First-principles data

transition-state theory on r2SCAN+rVV10 run on amorphous HfO2 film surface with an areal OH density of 6.7/nm², reaction O-H* + HfCl4 → O-HfCl3* + HCl at a full inhibitor layer of dichlorodimethylsilane (bound by SiMe2Cl2 + H* → SiC2H6Cl* + HCl; 3.3 per nm²), 1.19 nm² supercell, gas pressure 10 Pa (remark: not checked against measurements; one patch of a glass that a learned potential made; with estimated vibrations) finished: Ea(from adsorbed state, 250 °C) in the Arrhenius rate law = 2.00 eV, log10 of the prefactor of the reaction from the adsorbed state in s⁻¹ at 250 °C = 13.1, log10(k/s⁻¹) from the adsorbed state at 250 °C = -6.2, log10 of the backward rate constant (s⁻¹) at 250 °C = -0.6, Arrhenius activation energy for product desorption into the gas phase at 250 °C = 0.17 eV, log₁₀ of the Arrhenius prefactor for desorption of the gaseous reaction product, in s⁻¹, at 250 °C = 14.2
transition-state theory on r2SCAN+rVV10 run on H-terminated Si(110) (one H per top-layer Si atom), reaction Si-H* + HfCl4 → Si-Cl* + HfHCl3, 1.25 nm² supercell, gas pressure 10 Pa (remark: this method missed its lab check on sticking probabilities) finished: Ea(from adsorbed state, 250 °C) in the Arrhenius rate law = 1.37 eV, log10 of the prefactor of the reaction from the adsorbed state in s⁻¹ at 250 °C = 11.9, log10(k/s⁻¹) from the adsorbed state at 250 °C = -1.3, log10 of the backward rate constant (s⁻¹) at 250 °C = 9.4, log10 of the reactive sticking probability at 250 °C = -14.9